Simulation summary

Formula, Symmetry, System, Functional, Remark, Result
BaAl2ZrO6, P-3m1, -, B1WC, -, calculated smallest valence-to-conduction band gap at the same k-point 3.904 eV
VPt3, Pm-3m, +3% uniaxial strain along [001], DFT-LDA, without LO-TO splitting, top zone-centre optical mode 189 cm-1